Simulation summary

We ran RPBE on rescaled r2SCAN geometries on one S atom captured by the N monovacancy in Ta$_{2}$N (P$\bar{3}$1m) (lowest in energy of the symmetry-distinct N sites, S–Ta coordination number 6) (remark: not checked against measurements; the lowest interstitial has a host atom off its site, which may take a high barrier to reach; in the undisturbed crystal it would dissolve less, bind to vacancies more strongly and perhaps move faster) and found that its E$_{b}$ of interstitial S to the vacancy (no ZPE, E$_{b}$ > 0 for attraction) is 2.48 eV and its E$_{b}$(S–vacancy) for interstitial S (positive = bound, incl. r²SCAN ZPE) is 2.48 eV. When the bound vacancy–sulfur pair in Ti (P6$_{3}$/mmc) (S at a site neighboring 10 Ti) is calculated with RPBE on rescaled r2SCAN geometries (remark: not checked against measurements), the E$_{b}$ of interstitial S to the vacancy (no ZPE, E$_{b}$ > 0 for attraction) is 1.22 eV and the E$_{b}$(S–vacancy) for interstitial S (positive = bound, incl. r²SCAN ZPE) is 1.25 eV.